Simulation summary

We ran r2SCAN on Mn<sub>Zn</sub> in orthorhombic ordered Mg<sub>0.5</sub>Zn<sub>0.5</sub>O (#26) (an ordered alloy) and found that its Bader charge of the Mn atom (defect charge +2) is 1.90 e, its Bader charge of the Mn atom (defect charge +1) is 1.72 e and its Bader charge of the Mn atom (defect charge 0) is 1.41 e.